{"formula": "AgF3Ni", "sg": "R-3", "xc": "r2SCAN+U shifted to the HSE06 gap", "ordinary index no at 589 nm (E ⊥ c)": 1.65, "refractive index for 589 nm light polarised parallel to the c-axis": 1.64}
{"formula": "ZrS2", "sg": "R-3m", "xc": "r2SCAN+rVV10 shifted to the HSE06 gap", "ordinary index no at 589 nm (E ⊥ c)": 3.45, "refractive index for 589 nm light polarised parallel to the c-axis": 2.87, "expt.": "ZrS2 (P-3m1): refractive index = 3.14 (in the basal plane), refractive index = 1.74 (along c)"}
{"formula": "Ac2CdO8Os", "sg": "P-1", "xc": "r2SCAN shifted to the HSE06 gap", "refractive index at 589 nm for light polarized at 13° to b": 3.19, "refractive index n at 19° from [100] (λ = 589 nm)": 3.62, "589 nm index of refraction with vibration direction nearly normal to (001)": 4.05}
{"formula": "NaS2Tm", "sg": "R-3m", "xc": "r2SCAN shifted to the HSE06 gap", "ordinary index no at 589 nm (E ⊥ c)": 2.33, "refractive index for 589 nm light polarised parallel to the c-axis": 2.20}
{"formula": "Cu2MoSe4", "sg": "P-42m", "xc": "r2SCAN+rVV10 shifted to the HSE06 gap", "ordinary index no at 589 nm (E ⊥ c)": 3.78, "refractive index for 589 nm light polarised parallel to the c-axis": 3.37}
{"formula": "KO3RbTi", "sg": "P21/m", "xc": "r2SCAN shifted to the HSE06 gap", "refractive index n at 21° from [100] (λ = 589 nm)": 1.78, "RI at 589 nm (along b)": 1.84, "refractive index at 589 nm at 42° to the c axis": 1.85}
{"formula": "H2IRbS", "sg": "Pmma", "xc": "r2SCAN+rVV10 shifted to the HSE06 gap", "refractive index along the a axis at 589 nm": 1.65, "RI at 589 nm (along b)": 1.76, "refractive index for 589 nm light polarised parallel to the c-axis": 1.75}
{"formula": "C12H15NO4", "sg": "P-1", "xc": "r2SCAN+rVV10 shifted to the HSE06 gap", "589 nm index of refraction with vibration direction approximately normal to (100)": 1.54, "refractive index at 589 nm for light polarized at 27° to b": 1.93, "refractive index at 589 nm at 11° to the c axis": 2.23}